Calculated properties

Crystal; Symmetry; Method; Electrons per atom (filled shells, Ga 4p); Band centre from the Fermi level (filled shells, Ga 4p) [eV]
Zr2IrGa8; P4/mmm; r2SCAN meta-GGA; 2.0; -4.21